Calculated properties

Bi3 O12 Sb1 W2 (space group P1, #1) | r²SCAN + spin-orbit coupling | S_undoped(900 K) with DOS scattering: -1126 μV K⁻¹